formula & case & functional & remark & result \\
\hline
α-cristobalite SiO₂(101) surface with 4.9 single silanol groups/nm² & reaction O-H* + O-Sn(NMe2)3* → (O)2Sn(NMe2)2* + HNMe2 (later ligand exchange; following O-H* + Sn(NMe2)4 → O-Sn(NMe2)3* + HNMe2; the grafted Sn is bonded to one O of the surface), 1.63 nm² supercell & r2SCAN+rVV10 & the saddle covers only a later part of the step; charges from the smooth valence density & Bader charge on the reacting O atom in the transition state -1.55 e; Bader charge on the reacting H atom in the transition state 0.56 e; Bader charge on the reacting Sn atom in the transition state 2.22 e; Bader charge on the reacting N atom in the transition state -1.26 e \\
α-Al₂O₃(0001), hydroxylated, 15.3 bridging OH groups/nm² & reaction Co(CO)3(NO) → Co(CO)2(NO)* + CO (neutral ligand's displacement), 1.37 nm² surface cell & r2SCAN+rVV10 & - & Bader charge of the reacting O atom at the transition state -1.47 e; Bader charge of the reacting Co atom at the transition state 0.82 e; Bader charge of the reacting C atom at the transition state 1.13 e \\